Simulation summary

RPBE//rev-vdW-DF2 gives the reaction HI* → H* + I* on Al/Ni-terminated NiAl(110) precovered with 4.3 I per nm² (lateral cell area: 0.94 nm²) (remark: the reactant is unbound in this method, so this means little) an intrinsic activation energy of the surface step, from the adsorbed reactant of 0.25 eV.

RPBE//rev-vdW-DF2 predicts that the reaction Rh(C2H4)2(Cp)* → Rh(C2H4)(Cp)* + C2H4* on Al/Rh-terminated RhAl(110) (remark: only an estimate, as no saddle converged; the reactant is unbound in this method, so this means little) has an intrinsic activation energy of the surface step, from the adsorbed reactant of 1.39 eV.

optB88-vdW//rev-vdW-DF2 gives H abstraction from adsorbed cyclo[CH(SiH)CHCHCHCH] giving adsorbed cyclo[CH(Si)CHCHCHCH] and adsorbed H on Si-terminated C54-TiSi₂(111) (remark: the same calculation in rev-vdW-DF2 missed its lab check) an intrinsic activation energy of the surface step, from the adsorbed reactant of 0.56 eV.

r2SCAN+rVV10//rev-vdW-DF2 predicts that CH₃CH(CH₃)NC(CH₃)N* → CH₃C(CH₃)NC(CH₃)N* + H* on Co/Si-terminated CoSi(100) (remark: the same calculation in rev-vdW-DF2 missed its lab check; the energy of spin polarization is rev-vdW-DF2's; the slab's lower magnetic state isn't used) has an intrinsic activation energy of the surface step, from the adsorbed reactant of 0.94 eV.

r2SCAN+rVV10//rev-vdW-DF2 gives the reaction cyclo[CH(SiCl)CHCHCHCH]* → (Cp)* + SiCl* on Si-terminated TaSi2(10-12) (remark: the same calculation in rev-vdW-DF2 missed its lab check) an intrinsic activation energy of the surface step, from the adsorbed reactant of 0.80 eV.

r2SCAN+rVV10//rev-vdW-DF2 predicts that the reaction Ru(tmm)(CO)* → Ru(CO)* + tmm* on Ru/Si-terminated CsCl-type RuSi(110) (tmm: trimethylenemethane) (remark: the same calculation in rev-vdW-DF2 missed its lab check; the barrier may be too low, as DFT didn't follow the whole path; DFT didn't follow the whole path) has an intrinsic activation energy of the surface step, from the adsorbed reactant of 1.93 eV.

r2SCAN+rVV10//rev-vdW-DF2 gives the reaction WBr2* → WBr* + Br* on Si-terminated tetragonal WSi2(112) (remark: the same calculation in rev-vdW-DF2 missed its lab check) an intrinsic activation energy of the surface step, from the adsorbed reactant of 0.50 eV.

optB88-vdW//rev-vdW-DF2 predicts that the reaction Ru(C6H6)(chd)* → Ru(cyclo[CH2CHCHCHCHCH])(C6H6)* + H* on Ru(0001) precovered with 7.5 NH per nm² (1.59 nm² cell, chd: 1,3-cyclohexadiene) (remark: the same calculation in rev-vdW-DF2 missed its lab check on clean surfaces' barriers) has an intrinsic activation energy of the surface step, from the adsorbed reactant of 1.03 eV.

optB88-vdW//rev-vdW-DF2 gives the dissociation of adsorbed CHCHCHCO into adsorbed CHCHCHC and O on Cu(111) (remark: the same calculation in rev-vdW-DF2 missed its lab check) an intrinsic activation energy of the surface step, from the adsorbed reactant of 1.50 eV.

optB88-vdW//rev-vdW-DF2 predicts that the dissociation of adsorbed OSiO into adsorbed SiO and O on Rh(111) (remark: the same calculation in rev-vdW-DF2 missed its lab check) has an intrinsic activation energy of the surface step, from the adsorbed reactant of 0.65 eV.

optB88-vdW//rev-vdW-DF2 gives the dissociation of TaNCl₃* into TaNCl₂* and Cl* on N-terminated ε-TaN(10-11) (remark: the same calculation in rev-vdW-DF2 missed its lab check) an intrinsic activation energy of the surface step, from the adsorbed reactant of 0.02 eV.

rev-vdW-DF2 gives SiFI* → SiF* + I* on Ni/Si-terminated NiSi(111) (remark: this method missed its lab check; the surface itself rearranges; an adsorbate has partly split; the saddle has no imaginary mode on a rigid slab; the saddle is mainly another motion than the bond's breaking) an intrinsic activation energy of the surface step, from the adsorbed reactant of 0.11 eV.

RPBE//rev-vdW-DF2 gives the dissociation of adsorbed CH₂CC(O)CCHCHC into adsorbed CHCC(O)CCHCHC and H on Ir(111) an intrinsic activation energy of the surface step, from the adsorbed reactant of 0.52 eV.

r2SCAN+rVV10//rev-vdW-DF2 gives the decomposition of the SiO adsorbate to O and Si adatoms on molybdenum (110) (remark: the same calculation in rev-vdW-DF2 missed its lab check) an intrinsic activation energy of the surface step, from the adsorbed reactant of 0.11 eV and an Ea,app (from the gas-phase reactant) of -3.68 eV.

optB88-vdW//rev-vdW-DF2 predicts that SiF₂N(CH₃)₂* → N(CH₃)₂* + SiF₂* on Si-terminated CoSi₂(111) (remark: the same calculation in rev-vdW-DF2 missed its lab check) has an intrinsic activation energy of the surface step, from the adsorbed reactant of 0.91 eV.

optB88-vdW//rev-vdW-DF2 predicts that COH_ad → CO_ad + H_ad on RhSi(011) (MnP-type, Si-terminated, axes b < a < c) (remark: the same calculation in rev-vdW-DF2 missed its lab check) has an intrinsic activation energy of the surface step, from the adsorbed reactant of 0.37 eV.